crystal & space group & system & theory & remark & result \\
\hline
cubic MnZn$_{12}$ & Im$\bar{3}$ & - & r2SCAN & - & volume per atom 14.9 Å3/atom \\
ScCl3 & P21/c & at 8 GPa & HSE06+D3(BJ) & - & calculated lowest direct bandgap 4.190 eV; harmonic mean of the directional hole effective masses 0.853 m_0 \\
tetragonal CoNb$_2$Zn & P4/mmm & - & PBEsol & - & elastic Debye temperature θ$_D$ 375.8 K \\
rhombohedral Cu$_2$MnO$_6$Te & R3 & - & PBEsol & - & lattice parameter a 5.169 Å; length of lattice vector c 13.35 Å; D$_{calc}$ 6.540 g/cm3; mean nearest-neighbor separation 1.950 Å \\
rhombohedral GdInSe$_2$ & R$\bar{3}$m & - & PBEsol & - & Voigt–Reuss–Hill shear modulus 23.84 GPa; Hill Young's modulus E$_H$ 59.88 GPa; stiffness matrix element C11 69.94 GPa; stiffness matrix element C12 18.99 GPa; stiffness matrix element C13 28.93 GPa; stiffness matrix element C33 76.60 GPa \\
tetragonal CoIn$_4$Mn$_3$ & P4/mmm & - & MACE-MPA-0 (machine-learned potential) & - & stiffness matrix element C44 55.42 GPa; ν (Hill average) 0.305; aggregate compressional wave velocity V$_P$ 3.870 km s⁻¹; shear sound speed (polycrystalline) 2.049 km s⁻¹; elastic Debye temperature θ$_D$ 264.3 K \\
Co4Ni3Al & P2/m & - & PBEsol & - & volume per atom 10.7 Å3/atom \\
ordered GaSe$_{0.5}$S$_{0.5}$ & - & free-standing 2D crystal & r2SCAN & doubtful & E$_{vac}$ − E$_{CBM}$ 3.49 eV \\
orthorhombic Ba$_3$CdO$_4$ & Cmmm & - & MACE-MPA-0 (machine-learned potential) & - & volume per atom 20.2 Å3/atom \\
tetragonal Bi$_2$CsFe$_2$ & I4/mmm & - & r2SCAN & without LO-TO splitting & highest optical phonon frequency at Γ 199 cm-1 \\
monoclinic NiTeTl & C2/m & - & PBEsol & without LO-TO splitting & highest optical phonon frequency at Γ 252 cm-1 \\
α-F$_2$Kr & - & - & r2SCAN+rVV10 & doubtful & harmonic mean of the directional hole effective masses 2.849 m_0 \\